First-principles data

tetragonal Zn2Hg2SSe3 (P-42_1m) by HSE06 => heat of formation -0.57 eV atom⁻¹
Y2Co4In3 (P-3m1) by PET-OMat-S (machine-learned potential) => heat of formation -0.10 eV atom⁻¹